Crystal; Space group; System; Functional; Result
LuFe2Ge2; I4/mmm; -; r2SCAN meta-GGA; "largest atom-resolved magnetic moment 2.74 μ_B; volume magnetization μ0M 0.76 T; absolute spin polarisation at the Fermi level 4 %; energy of the lowest non-ferromagnetic order relative to the ferromagnetic state 38 meV per magnetic atom"
CoNi6Ga; P4/mmm; -; r2SCAN meta-GGA; "shear modulus 98 GPa; Young's modulus (Y) 254 GPa"
Zr2MoAl; Fm-3m; -; r2SCAN meta-GGA; incompressibility 138 GPa
LuCuMn2O4; P-3m1; -; r2SCAN+U; "shear modulus 33 GPa; Young's modulus (Y) 91 GPa"
Ta5Re2Os8Al5; I4/mmm; -; r2SCAN meta-GGA; incompressibility 286 GPa
GeNbO4; P1; spin-unpolarized; r2SCAN meta-GGA; cell volume per atom 13 Å³/atom
Cr3TaSe8; P63/mmc; -; r2SCAN meta-GGA; "shear modulus 17 GPa; Young's modulus (Y) 42 GPa"
Re2Ru3Os2Ir5; Amm2; -; r2SCAN meta-GGA; ΔEf -0.1 eV/atom